Relaxed structures from a DFT study of atomic Si on the stepped Ru(10-15) surface; 1.0 Si atoms/nm²

They can include metastable forms, forms that only their symmetry keeps from distorting, and reference structures, such as a clean host or a free molecule. Many lattices were held, and may come from another functional. Learned potentials proposed many of the starting structures, and made any amorphous part.

A slab (78 Ru and 1 Si atoms), relaxed in rev-vdW-DF2 with the first 21 atoms held:
79
Lattice="12.5576 0 0 -0.8766 8.0795 0 0 0 23.3" pbc="T T F"
Ru 1.042 0.113 5.5
Ru 0.75 2.806 5.5
Ru 0.458 5.499 5.5
Ru 6.737 2.093 5.634
Ru 6.444 4.787 5.634
Ru 6.152 7.48 5.634
Ru 11.262 1.222 6.303
Ru 10.97 3.915 6.303
Ru 10.678 6.608 6.303
Ru 4.691 0.509 6.437
Ru 4.399 3.202 6.437
Ru 4.107 5.895 6.437
Ru 8.925 2.331 7.106
Ru 8.632 5.024 7.106
Ru 8.34 7.717 7.106
Ru 2.354 1.618 7.24
Ru 2.061 4.311 7.24
Ru 1.769 7.004 7.24
Ru 6.879 0.746 7.909
Ru 6.587 3.439 7.909
Ru 6.295 6.133 7.909
Ru 0.293 0.029 7.953
Ru 0.002 2.724 7.951
Ru -0.291 5.418 7.953
Ru 4.535 1.853 8.66
Ru 4.243 4.55 8.663
Ru 3.951 7.238 8.663
Ru 10.533 1.143 8.789
Ru 10.24 3.837 8.79
Ru 9.941 6.53 8.782
Ru 2.497 0.269 9.497
Ru 2.205 2.965 9.494
Ru 1.915 5.658 9.499
Ru 8.194 2.252 9.611
Ru 7.9 4.948 9.617
Ru 7.609 7.636 9.616
Ru 0.149 1.379 10.263
Ru -0.142 4.071 10.264
Ru -0.441 6.763 10.268
Ru 6.133 0.664 10.421
Ru 5.842 3.36 10.421
Ru 5.564 6.053 10.435
Ru 10.368 2.489 11.075
Ru 10.096 5.184 11.075
Ru 9.803 7.878 11.075
Ru 3.793 1.773 11.231
Ru 3.509 4.466 11.232
Ru 3.217 7.161 11.234
Ru 8.315 0.916 11.882
Ru 8.024 3.583 11.883
Ru 7.747 6.292 11.906
Ru 1.757 0.188 12.032
Ru 1.47 2.885 12.024
Ru 1.173 5.577 12.033
Ru 6.006 2.014 12.704
Ru 5.727 4.714 12.709
Ru 5.435 7.399 12.708
Ru 11.988 1.302 12.836
Ru 11.695 3.998 12.836
Ru 11.406 6.69 12.844
Ru 3.931 0.421 13.539
Ru 3.642 3.122 13.538
Ru 3.353 5.814 13.538
Ru 9.625 2.408 13.624
Ru 9.369 5.044 13.569
Ru 9.065 7.859 13.569
Ru 1.583 1.542 14.24
Ru 1.289 4.216 14.241
Ru 0.973 6.917 14.258
Ru 7.556 0.844 14.365
Ru 7.266 3.49 14.366
Ru 7.006 6.212 14.462
Ru 11.89 2.656 14.983
Ru 11.57 5.343 15.013
Ru 11.279 8.039 15.013
Ru 5.321 1.937 15.121
Ru 5.044 4.635 15.127
Ru 4.751 7.326 15.126
Si 9.334 6.465 15.526

A slab (78 Ru and 1 Si atoms), relaxed in rev-vdW-DF2 with the first 21 atoms held:
79
Lattice="12.5576 0 0 -0.8766 8.0795 0 0 0 23.3" pbc="T T F"
Ru 1.042 0.113 5.5
Ru 0.75 2.806 5.5
Ru 0.458 5.499 5.5
Ru 6.737 2.093 5.634
Ru 6.444 4.787 5.634
Ru 6.152 7.48 5.634
Ru 11.262 1.222 6.303
Ru 10.97 3.915 6.303
Ru 10.678 6.608 6.303
Ru 4.691 0.509 6.437
Ru 4.399 3.202 6.437
Ru 4.107 5.895 6.437
Ru 8.925 2.331 7.106
Ru 8.632 5.024 7.106
Ru 8.34 7.717 7.106
Ru 2.354 1.618 7.24
Ru 2.061 4.311 7.24
Ru 1.769 7.004 7.24
Ru 6.879 0.746 7.909
Ru 6.587 3.439 7.909
Ru 6.295 6.133 7.909
Ru 0.289 0.029 7.947
Ru -0.006 2.722 7.949
Ru -0.298 5.419 7.944
Ru 4.536 1.854 8.656
Ru 4.244 4.55 8.654
Ru 3.955 7.238 8.653
Ru 10.531 1.145 8.8
Ru 10.236 3.839 8.806
Ru 9.945 6.533 8.807
Ru 2.491 0.269 9.485
Ru 2.195 2.964 9.473
Ru 1.898 5.654 9.482
Ru 8.19 2.252 9.617
Ru 7.9 4.947 9.62
Ru 7.603 7.64 9.617
Ru -0.152 4.072 10.246
Ru 0.153 1.376 10.266
Ru -0.438 6.765 10.256
Ru 6.15 0.668 10.429
Ru 5.855 3.362 10.429
Ru 5.566 6.056 10.434
Ru 10.361 2.496 11.098
Ru 10.086 5.187 11.097
Ru 9.779 7.879 11.095
Ru 3.796 1.79 11.203
Ru 3.499 4.466 11.216
Ru 3.221 7.147 11.213
Ru 8.343 0.908 11.932
Ru 8.059 3.602 11.905
Ru 7.766 6.298 11.915
Ru 1.746 0.188 12.009
Ru 1.451 2.881 11.994
Ru 1.169 5.572 12.016
Ru 5.998 2.017 12.7
Ru 5.706 4.706 12.706
Ru 5.411 7.404 12.708
Ru 11.987 1.294 12.784
Ru 11.691 4 12.812
Ru 11.391 6.717 12.828
Ru 3.995 0.44 13.425
Ru 3.643 3.136 13.524
Ru 3.351 5.79 13.516
Ru 9.624 2.415 13.672
Ru 9.322 5.11 13.655
Ru 9.058 7.807 13.668
Ru 1.251 4.259 14.245
Si 1.638 1.669 14.26
Ru 1.008 6.822 14.306
Ru 7.537 0.824 14.391
Ru 7.289 3.525 14.362
Ru 6.989 6.208 14.363
Ru 12.336 0.083 14.984
Ru 11.901 2.612 14.957
Ru 11.566 5.365 14.97
Ru 5.287 1.916 15.125
Ru 5.034 4.638 15.124
Ru 4.647 7.343 15.136
Ru 2.991 0.368 15.702

A slab (78 Ru and 1 Si atoms), relaxed in rev-vdW-DF2 with the first 21 atoms held:
79
Lattice="12.5576 0 0 -0.8766 8.0795 0 0 0 23.3" pbc="T T F"
Ru 1.042 0.113 5.5
Ru 0.75 2.806 5.5
Ru 0.458 5.499 5.5
Ru 6.737 2.093 5.634
Ru 6.444 4.787 5.634
Ru 6.152 7.48 5.634
Ru 11.262 1.222 6.303
Ru 10.97 3.915 6.303
Ru 10.678 6.608 6.303
Ru 4.691 0.509 6.437
Ru 4.399 3.202 6.437
Ru 4.107 5.895 6.437
Ru 8.925 2.331 7.106
Ru 8.632 5.024 7.106
Ru 8.34 7.717 7.106
Ru 2.354 1.618 7.24
Ru 2.061 4.311 7.24
Ru 1.769 7.004 7.24
Ru 6.879 0.746 7.909
Ru 6.587 3.439 7.909
Ru 6.295 6.133 7.909
Ru 0.289 0.026 7.947
Ru 0 2.725 7.951
Ru -0.292 5.415 7.951
Ru 4.534 1.852 8.659
Ru 4.238 4.546 8.66
Ru 3.952 7.242 8.667
Ru 10.521 1.146 8.784
Ru 10.242 3.838 8.799
Ru 9.938 6.525 8.788
Ru 2.492 0.268 9.495
Ru 2.2 2.963 9.493
Ru 1.91 5.657 9.496
Ru 8.191 2.25 9.612
Ru 7.9 4.941 9.603
Ru 7.617 7.64 9.631
Ru 0.15 1.376 10.245
Ru -0.139 4.072 10.259
Ru -0.437 6.761 10.261
Ru 6.136 0.663 10.428
Ru 5.843 3.357 10.419
Ru 5.545 6.051 10.418
Ru 10.366 2.493 11.082
Ru 10.07 5.181 11.084
Ru 9.796 7.883 11.084
Ru 3.795 1.774 11.229
Ru 3.501 4.464 11.229
Ru 3.217 7.16 11.23
Ru 8.337 0.905 11.891
Ru 8.045 3.598 11.892
Ru 7.741 6.278 11.87
Ru 1.755 0.19 12.034
Ru 1.459 2.87 12.025
Ru 1.172 5.577 12.022
Ru 6.009 2.016 12.692
Ru 5.711 4.71 12.7
Ru 5.427 7.401 12.702
Ru 12.009 1.328 12.803
Ru 11.691 3.998 12.823
Ru 11.394 6.67 12.837
Ru 3.936 0.427 13.528
Ru 3.635 3.114 13.535
Ru 3.347 5.814 13.53
Si 9.082 7.618 13.538
Ru 9.653 2.477 13.657
Ru 9.355 5.048 13.652
Ru 1.294 4.232 14.237
Ru 1.014 6.903 14.24
Ru 1.564 1.526 14.254
Ru 7.511 0.811 14.447
Ru 7.265 3.533 14.356
Ru 6.965 6.194 14.394
Ru 11.86 2.647 14.989
Ru 11.649 5.338 14.985
Ru 11.265 8.054 14.965
Ru 5.33 1.937 15.116
Ru 5.036 4.628 15.112
Ru 4.736 7.321 15.13
Ru 9.839 0.834 15.464

A slab (78 Ru and 1 Si atoms), relaxed in rev-vdW-DF2 with the first 21 atoms held:
79
Lattice="12.5576 0 0 -0.8766 8.0795 0 0 0 23.3" pbc="T T F"
Ru 1.042 0.113 5.5
Ru 0.75 2.806 5.5
Ru 0.458 5.499 5.5
Ru 6.737 2.093 5.634
Ru 6.444 4.787 5.634
Ru 6.152 7.48 5.634
Ru 11.262 1.222 6.303
Ru 10.97 3.915 6.303
Ru 10.678 6.608 6.303
Ru 4.691 0.509 6.437
Ru 4.399 3.202 6.437
Ru 4.107 5.895 6.437
Ru 8.925 2.331 7.106
Ru 8.632 5.024 7.106
Ru 8.34 7.717 7.106
Ru 2.354 1.618 7.24
Ru 2.061 4.311 7.24
Ru 1.769 7.004 7.24
Ru 6.879 0.746 7.909
Ru 6.587 3.439 7.909
Ru 6.295 6.133 7.909
Ru 0.291 0.028 7.944
Ru -0.001 2.727 7.941
Ru -0.293 5.418 7.969
Ru 4.536 1.853 8.655
Ru 4.242 4.548 8.659
Ru 3.953 7.241 8.661
Ru 10.521 1.139 8.793
Ru 10.234 3.84 8.792
Ru 9.941 6.53 8.793
Ru 2.493 0.271 9.491
Ru 2.2 2.966 9.484
Ru 1.891 5.655 9.479
Ru 8.186 2.25 9.616
Ru 7.905 4.945 9.617
Ru 7.612 7.64 9.614
Ru 0.146 1.372 10.237
Ru -0.143 4.075 10.247
Ru -0.441 6.756 10.266
Ru 6.134 0.657 10.433
Ru 5.837 3.364 10.43
Ru 5.551 6.05 10.426
Ru 10.363 2.485 11.09
Ru 10.085 5.194 11.096
Ru 9.804 7.873 11.103
Ru 3.802 1.778 11.223
Ru 3.504 4.462 11.232
Ru 3.199 7.166 11.227
Ru 8.347 0.901 11.906
Ru 8.048 3.599 11.899
Ru 7.745 6.288 11.879
Ru 1.756 0.224 12.013
Ru 1.486 2.853 12.022
Si 1.146 5.552 11.984
Ru 6.02 2.017 12.694
Ru 5.72 4.705 12.693
Ru 5.425 7.4 12.691
Ru 11.978 1.316 12.798
Ru 11.655 3.974 12.794
Ru 11.4 6.683 12.881
Ru 3.93 0.44 13.533
Ru 3.642 3.113 13.536
Ru 9.642 2.415 13.627
Ru 3.333 5.804 13.551
Ru 9.053 7.783 13.639
Ru 9.323 5.098 13.65
Ru 1.603 1.541 14.225
Ru 1.281 4.266 14.175
Ru 1.147 6.916 14.206
Ru 7.56 0.819 14.36
Ru 7.27 3.507 14.362
Ru 6.968 6.211 14.367
Ru 11.999 0.11 15.045
Ru 11.954 2.671 14.978
Ru 11.419 5.169 15.043
Ru 5.331 1.938 15.114
Ru 5.044 4.629 15.119
Ru 4.743 7.326 15.114
Ru 0.021 6.805 16.307

A slab (78 Ru and 1 Si atoms), relaxed in rev-vdW-DF2 with the first 21 atoms held:
79
Lattice="12.5576 0 0 -0.8766 8.0795 0 0 0 23.3" pbc="T T F"
Ru 1.042 0.113 5.5
Ru 0.75 2.806 5.5
Ru 0.458 5.499 5.5
Ru 6.737 2.093 5.634
Ru 6.444 4.787 5.634
Ru 6.152 7.48 5.634
Ru 11.262 1.222 6.303
Ru 10.97 3.915 6.303
Ru 10.678 6.608 6.303
Ru 4.691 0.509 6.437
Ru 4.399 3.202 6.437
Ru 4.107 5.895 6.437
Ru 8.925 2.331 7.106
Ru 8.632 5.024 7.106
Ru 8.34 7.717 7.106
Ru 2.354 1.618 7.24
Ru 2.061 4.311 7.24
Ru 1.769 7.004 7.24
Ru 6.879 0.746 7.909
Ru 6.587 3.439 7.909
Ru 6.295 6.133 7.909
Ru 0.294 0.03 7.943
Ru -0.005 2.727 7.953
Ru -0.296 5.412 7.95
Ru 4.538 1.856 8.66
Ru 4.235 4.546 8.662
Ru 3.953 7.242 8.661
Ru 10.504 1.137 8.791
Ru 10.237 3.835 8.794
Ru 9.922 6.532 8.787
Ru 2.494 0.27 9.497
Ru 2.188 2.953 9.499
Ru 1.895 5.666 9.496
Ru 8.191 2.25 9.615
Ru 7.895 4.944 9.614
Ru 7.633 7.643 9.608
Ru 0.158 1.368 10.243
Ru -0.423 6.773 10.246
Ru -0.146 4.07 10.262
Ru 6.141 0.665 10.435
Ru 5.838 3.363 10.421
Ru 5.546 6.051 10.418
Ru 10.357 2.524 11.098
Ru 10.065 5.161 11.08
Si 9.801 7.876 11.081
Ru 3.799 1.772 11.236
Ru 3.501 4.467 11.222
Ru 3.216 7.164 11.231
Ru 8.349 0.921 11.903
Ru 8.042 3.599 11.899
Ru 7.752 6.279 11.898
Ru 1.758 0.193 12.026
Ru 1.46 2.883 12.026
Ru 1.174 5.577 12.019
Ru 6.026 2.011 12.69
Ru 5.719 4.717 12.696
Ru 5.429 7.4 12.692
Ru 11.976 1.283 12.835
Ru 11.693 4.009 12.817
Ru 11.375 6.688 12.829
Ru 3.926 0.426 13.541
Ru 3.642 3.121 13.531
Ru 3.353 5.816 13.527
Ru 9.347 5.101 13.627
Ru 9.638 2.493 13.666
Ru 9.077 7.747 13.656
Ru 1.565 1.537 14.232
Ru 1.298 4.241 14.235
Ru 1.003 6.902 14.232
Ru 7.561 0.825 14.432
Ru 7.259 3.525 14.374
Ru 6.975 6.197 14.365
Ru 11.832 2.626 14.995
Ru 11.644 5.355 14.982
Ru 11.242 8.052 14.989
Ru 5.329 1.943 15.114
Ru 5.026 4.632 15.119
Ru 4.745 7.332 15.117
Ru 9.884 1.066 15.676

A slab (78 Ru and 1 Si atoms), relaxed in rev-vdW-DF2 with the first 21 atoms held:
79
Lattice="12.5576 0 0 -0.8766 8.0795 0 0 0 23.3" pbc="T T F"
Ru 1.042 0.113 5.5
Ru 0.75 2.806 5.5
Ru 0.458 5.499 5.5
Ru 6.737 2.093 5.634
Ru 6.444 4.787 5.634
Ru 6.152 7.48 5.634
Ru 11.262 1.222 6.303
Ru 10.97 3.915 6.303
Ru 10.678 6.608 6.303
Ru 4.691 0.509 6.437
Ru 4.399 3.202 6.437
Ru 4.107 5.895 6.437
Ru 8.925 2.331 7.106
Ru 8.632 5.024 7.106
Ru 8.34 7.717 7.106
Ru 2.354 1.618 7.24
Ru 2.061 4.311 7.24
Ru 1.769 7.004 7.24
Ru 6.879 0.746 7.909
Ru 6.587 3.439 7.909
Ru 6.295 6.133 7.909
Ru 0.288 0.026 7.944
Ru -0.006 2.724 7.949
Ru -0.296 5.417 7.948
Ru 4.537 1.854 8.655
Ru 4.245 4.546 8.655
Ru 3.953 7.242 8.653
Ru 10.529 1.14 8.806
Ru 10.238 3.835 8.8
Ru 9.946 6.526 8.809
Ru 2.484 0.272 9.482
Ru 2.195 2.961 9.473
Ru 1.906 5.657 9.485
Ru 8.189 2.249 9.617
Ru 7.897 4.944 9.615
Ru 7.609 7.636 9.622
Ru 0.14 1.376 10.247
Ru -0.141 4.072 10.268
Ru -0.435 6.763 10.257
Ru 6.149 0.664 10.432
Ru 5.862 3.357 10.432
Ru 5.563 6.052 10.423
Ru 10.367 2.476 11.092
Ru 10.071 5.178 11.097
Ru 9.795 7.869 11.1
Ru 3.795 1.775 11.219
Ru 3.509 4.45 11.203
Ru 3.216 7.175 11.212
Ru 8.349 0.905 11.909
Ru 8.071 3.593 11.922
Ru 7.755 6.283 11.919
Ru 1.755 0.196 12.014
Ru 1.451 2.881 11.994
Ru 1.163 5.574 12.01
Ru 6.003 2.017 12.707
Ru 5.711 4.701 12.7
Ru 5.407 7.392 12.702
Ru 11.982 1.295 12.815
Ru 11.691 4.002 12.786
Ru 11.4 6.658 12.83
Ru 3.415 5.809 13.423
Ru 3.934 0.447 13.516
Ru 3.646 3.103 13.524
Ru 9.043 7.782 13.645
Ru 9.621 2.391 13.679
Ru 9.352 5.095 13.667
Ru 1.552 1.493 14.245
Si 1.37 4.098 14.259
Ru 0.992 7.017 14.303
Ru 7.573 0.815 14.36
Ru 7.283 3.503 14.374
Ru 6.964 6.204 14.378
Ru 11.889 2.695 14.958
Ru 11.784 5.259 14.983
Ru 11.288 8.009 14.973
Ru 5.327 1.932 15.125
Ru 4.996 4.646 15.122
Ru 4.662 7.284 15.132
Ru 2.415 5.657 15.698
